DFT results

Calculations on SnHgCuAgS4 in I-4 (biaxially strained by +1.5% in the (100) plane, cell otherwise fixed) with MACE-MPA-0 (machine-learned potential) yield a lowest zone-center optical phonon frequency (negative if imaginary) of 37.25 cm⁻¹.
Calculations on Bi2Mg2RbK in P4mm with DFT-PBEsol yield a ΔEf of -0.50 eV per atom.
Calculations on Sr2AuCu in R3m with DFT-PBEsol yield a density of states within about 0.2 eV of the Fermi energy of 0.576 states/eV per atom, a G_VRH of 10.72 GPa, a Young's modulus (Voigt–Reuss–Hill average) of 28.21 GPa, an elastic constant C11 of 61.60 GPa, an elastic constant C12 of 31.71 GPa and an elastic constant C13 of 11.38 GPa.
Calculations on BaMg2SbBi in P3m1 with hybrid DFT (HSE06) yield a theoretical band gap of 1.27 eV.
Calculations on Al5P2AsN2 in I-4m2 with mBEEF yield a ΔEf of -0.83 eV per atom.
Calculations on FePtPdNi5 in P4/mmm with DFT (LDA) (remark: doubtful: it includes the strain energy of another functional's geometry) yield a ΔEf of 0.01 eV per atom.
Calculations on zincblende boron arsenide (uniaxial strain ε = +2% along [001]) with WC yield an E_strain of 3.989 meV atom⁻¹ and a uniaxial stress (+ tensile, − compressive) of 4.979 GPa.
Calculations on GaBiSb2S6 in R3m (lattice fixed to that of BiInSb2S6) with HSE06+D3(BJ) (remark: without LO-TO splitting) yield a top zone-centre optical mode of 300 cm⁻¹.
Calculations on CdCu2SiSSe3 in Cm with optB88-vdW+U yield a theoretical Eg (direct) of 0.795 eV.
With PET-MAD-S 1.6 (machine-learned potential), we obtain for PbAgBr2Cl in Pm a V/N of 36.2 Å³/atom.
Calculations on Mg5BaP4 in P-3m1 with DD-PBE0 yield a theoretical band gap of 1.53 eV.
Calculations on CsH2I in Pmmn with HSE06+D3 yield a lowest zone-center optical phonon frequency (negative if imaginary) of -172.8 cm⁻¹.
With PET-MAD-S 1.6+D3(BJ) (machine-learned potential), we obtain for LaH2I in R-3m (shear strain of +3% between the [11-20] and [1-100] directions) (remark: without LO-TO splitting) a top zone-centre optical mode of 1037 cm⁻¹.
With PET-OMAD-S (machine-learned potential), we obtain for TiPtPd2 in P4/mmm an elastic constant C44 of 123.2 GPa, a polycrystalline Poisson's ratio ν (Hill average) of 0.283, an aggregate compressional wave velocity VP of 5.107 km s⁻¹, a transverse sound velocity vt of the polycrystalline aggregate of 2.810 km s⁻¹ and a Debye characteristic temperature from elastic data of 381.9 K.
Calculations on Pb5SnPt6 in R32 (ε_biax = -0.75% in the (0001) plane) with DFT-PBEsol (remark: without LO-TO splitting) yield a top zone-centre optical mode of 172 cm⁻¹.
Calculations on WC-type tantalum mononitride (ε_biax = -1.5% in the (10-10) plane) with DFT (r2SCAN) (remark: without LO-TO splitting) yield a top zone-centre optical mode of 584 cm⁻¹.
With PBE0, we obtain for ZnCu2SiSSe3 in Cm (biaxially strained by +1.6% in the (001) plane, cell otherwise fixed) a theoretical band gap of 2.30 eV.
Calculations on Pb4Se2STe in Cm with DFT-PBEsol yield a ΔEf of -0.49 eV per atom.
With SevenNet-0 (machine-learned potential), we obtain for AgLi2PSe2S2 in Fmm2 a V/N of 22.5 Å³/atom.
With SevenNet-0 (machine-learned potential), we obtain for SnGe6Si in I-4 (ε_biax = +1% in the (001) plane) (remark: without LO-TO splitting) a top zone-centre optical mode of 296 cm⁻¹.
Calculations on GeHf2SiSb2 in P-4m2 (lattice fixed to that of GeNb2SiSb2) with hybrid DFT (HSE06) yield a theoretical band gap of 0.00 eV.
Calculations on GaNi3Si2 in P6/mmm with DFT-PBEsol yield a bulk resistivity at room temperature of 11.9 μΩ·cm.
With AM05, we obtain for HfTiCN in Pmm2 (remark: doubtful: it includes the strain energy of another functional's geometry) a ΔEf of -0.81 eV per atom.
Calculations on AgNi4Sc in F-43m with PET-OMat-S (machine-learned potential) yield a V/N of 13.2 Å³/atom.
With HISS, we obtain for In3Al3P2Sb4 in P3m1 (at 3 GPa) a theoretical Eg (direct) of 0.582 eV.
With BEEF-vdW, we obtain for Mo3Ta in Immm a density of states within about 0.4 eV of the Fermi energy of 0.540 states/eV per atom.
Calculations on In2Cu2Sr in I4/mmm with r2SCAN+SOC yield a theoretical band gap of 0.00 eV.
Calculations on CaAl3Au4 in P4/mmm with hybrid DFT (HSE06) yield a lowest zone-center optical phonon frequency (negative if imaginary) of -28.01 cm⁻¹.
Calculations on Nb2TaN3 in P6_3/mmc with DFT (r2SCAN) yield a V/N of 10.6 Å³/atom.
Calculations on Mg2KBO3Cl2 in R32 with DFT (r2SCAN) yield a V/N of 21.3 Å³/atom.
With DFT (r2SCAN), we obtain for Al4NiSi in P4/mmm a ΔEf of -0.25 eV per atom.
With r2SCAN+D3(BJ), we obtain for WSTe in Pm a V/N of 22.4 Å³/atom.